{"compound": "PdSr2Ba4", "space_group": "C2/m", "method": "r²SCAN", "nearest neighbours (Sr–Pd) [Å]": 3.08, "nearest neighbours (Ba–Pd) [Å]": 3.13, "nearest neighbours (Ba–Ba) [Å]": 4.30}
{"compound": "FrAt2", "space_group": "C2/m", "method": "r2SCAN+rVV10", "nearest neighbours (At–At) [Å]": 3.11, "nearest neighbours (Fr–At) [Å]": 3.95}
{"compound": "CdNi4Yb", "space_group": "F-43m", "method": "r²SCAN", "nearest neighbours (Ni–Ni) [Å]": 2.44, "nearest neighbours (Ni–Cd) [Å]": 2.87, "nearest neighbours (Yb–Ni) [Å]": 2.88}
{"compound": "NH4CaBr3", "space_group": "Pnma", "method": "r2SCAN+rVV10", "nearest neighbours (N–H) [Å]": 1.02, "nearest neighbours (H–Br) [Å]": 2.43, "nearest neighbours (Ca–Br) [Å]": 2.82}
{"compound": "SnZrCa2N4", "space_group": "P2/m", "method": "r²SCAN", "nearest neighbours (Sn–N) [Å]": 2.24, "nearest neighbours (Zr–N) [Å]": 2.24, "nearest neighbours (Ca–N) [Å]": 2.45}
{"compound": "AuZn2", "space_group": "Cmcm", "method": "r²SCAN", "nearest neighbours (Au–Zn) [Å]": 2.68, "nearest neighbours (Zn–Zn) [Å]": 2.69}
{"compound": "Ru3MoSc2", "space_group": "Cmmm", "method": "r²SCAN", "nearest neighbours (Mo–Ru) [Å]": 2.63, "nearest neighbours (Sc–Ru) [Å]": 2.73}
{"compound": "GaAg2Te3", "space_group": "Cc", "method": "r2SCAN+rVV10", "nearest neighbours (Ga–Te) [Å]": 2.60, "nearest neighbours (Ag–Te) [Å]": 2.72}
{"compound": "Tc2NaO2Cl6", "space_group": "Immm", "method": "r2SCAN+rVV10", "nearest neighbours (Tc–O) [Å]": 1.84, "nearest neighbours (Tc–Cl) [Å]": 2.37, "nearest neighbours (Na–Cl) [Å]": 2.96}
{"compound": "GaPd2Y", "space_group": "Pnma", "method": "r²SCAN", "nearest neighbours (Pd–Ga) [Å]": 2.53, "nearest neighbours (Y–Ga) [Å]": 2.98}
{"compound": "Zn3Ag9Ca2", "space_group": "C222", "method": "r²SCAN", "nearest neighbours (Ag–Zn) [Å]": 2.65, "nearest neighbours (Zn–Zn) [Å]": 2.65, "nearest neighbours (Ag–Ag) [Å]": 2.76, "nearest neighbours (Ca–Ag) [Å]": 3.00}
{"compound": "TiCr3La3BaO12", "space_group": "Pmmm", "method": "r2SCAN+U", "nearest neighbours (Cr–O) [Å]": 1.94, "nearest neighbours (Ti–O) [Å]": 1.95, "nearest neighbours (La–O) [Å]": 2.63, "nearest neighbours (Ba–O) [Å]": 2.77}
{"compound": "iron tetraphosphide", "space_group": "P2_1/c", "method": "r²SCAN", "nearest neighbours (P–P) [Å]": 2.17, "nearest neighbours (Fe–P) [Å]": 2.27}
{"compound": "Au5PdSc6", "space_group": "Cmmm", "method": "r²SCAN", "nearest neighbours (Sc–Au) [Å]": 2.82, "nearest neighbours (Sc–Pd) [Å]": 2.90}
{"compound": "AlNi2Si", "space_group": "P6_3/mmc", "method": "r²SCAN", "nearest neighbours (Ni–Si) [Å]": 2.30, "nearest neighbours (Ni–Al) [Å]": 2.52}
{"compound": "Ba6Ca5", "space_group": "Immm", "method": "r²SCAN", "nearest neighbours (Ba–Ca) [Å]": 3.93, "nearest neighbours (Ca–Ca) [Å]": 3.94}
{"compound": "SnRb4SiTe6", "space_group": "P1", "method": "r2SCAN+rVV10", "nearest neighbours (Si–Te) [Å]": 2.47, "nearest neighbours (Sn–Te) [Å]": 2.69, "nearest neighbours (Rb–Te) [Å]": 3.61}
{"compound": "SnIrCoMg", "space_group": "F-43m", "method": "r²SCAN", "nearest neighbours (Co–Sn) [Å]": 2.71, "nearest neighbours (Mg–Co) [Å]": 2.71, "nearest neighbours (Mg–Ir) [Å]": 2.71}
{"compound": "CuTl2NaF8", "space_group": "P-1", "method": "r2SCAN+U", "nearest neighbours (Cu–F) [Å]": 1.87, "nearest neighbours (Na–F) [Å]": 2.20, "nearest neighbours (Tl–F) [Å]": 2.26}
{"compound": "Co2ThPaO8", "space_group": "I-4m2", "method": "r2SCAN+U", "nearest neighbours (Co–O) [Å]": 1.78, "nearest neighbours (Pa–O) [Å]": 2.21, "nearest neighbours (Th–O) [Å]": 2.32}
{"compound": "Rh5Fe", "space_group": "C2/m", "method": "r²SCAN", "nearest neighbours (Fe–Rh) [Å]": 2.62, "nearest neighbours (Rh–Rh) [Å]": 2.65}
{"compound": "Sc2RuGeSi", "space_group": "C2/m", "method": "r²SCAN", "nearest neighbours (Ru–Si) [Å]": 2.33, "nearest neighbours (Ru–Ge) [Å]": 2.57, "nearest neighbours (Sc–Si) [Å]": 2.76, "nearest neighbours (Sc–Ge) [Å]": 2.79}
{"compound": "SnCrZnSe4", "space_group": "Imma", "method": "r²SCAN", "nearest neighbours (Zn–Se) [Å]": 2.48, "nearest neighbours (Cr–Se) [Å]": 2.55, "nearest neighbours (Sn–Se) [Å]": 2.76}
{"compound": "SrPd5Ga2", "space_group": "Immm", "method": "r²SCAN", "nearest neighbours (Pd–Ga) [Å]": 2.41, "nearest neighbours (Sr–Pd) [Å]": 3.30}
{"compound": "Zr2FeAl3", "space_group": "P63/mmc", "method": "r²SCAN", "nearest neighbours (Fe–Al) [Å]": 2.61, "nearest neighbours (Zr–Al) [Å]": 3.03}
{"compound": "Pt3Rh3Cr2", "space_group": "Pmmm", "method": "r²SCAN", "nearest neighbours (Cr–Rh) [Å]": 2.69, "nearest neighbours (Rh–Pt) [Å]": 2.70}
{"compound": "Ac2LaCs3Te6", "space_group": "C2/m", "method": "r2SCAN+rVV10", "nearest neighbours (La–Te) [Å]": 3.26, "nearest neighbours (Ac–Te) [Å]": 3.34, "nearest neighbours (Cs–Te) [Å]": 3.82}
{"compound": "Na6FeCl8", "space_group": "Fm-3m", "method": "r2SCAN+U", "nearest neighbours (Fe–Cl) [Å]": 2.53, "nearest neighbours (Na–Cl) [Å]": 2.79}
{"compound": "WZrGe", "space_group": "Pnma", "method": "r²SCAN", "nearest neighbours (W–Ge) [Å]": 2.59, "nearest neighbours (Zr–Ge) [Å]": 2.76}
{"compound": "ThTl", "space_group": "Pbcm", "method": "r²SCAN", "nearest neighbours (Th–Tl) [Å]": 3.15, "nearest neighbours (Tl–Tl) [Å]": 3.18, "nearest neighbours (Th–Th) [Å]": 3.29}
{"compound": "ZnCuMg", "space_group": "Imma", "method": "r²SCAN", "nearest neighbours (Cu–Zn) [Å]": 2.50, "nearest neighbours (Mg–Cu) [Å]": 2.91}
{"compound": "Zn3Fe9P8O32", "space_group": "P-1", "method": "r2SCAN+U", "nearest neighbours (P–O) [Å]": 1.53, "nearest neighbours (Fe–O) [Å]": 2.04, "nearest neighbours (Zn–O) [Å]": 2.09}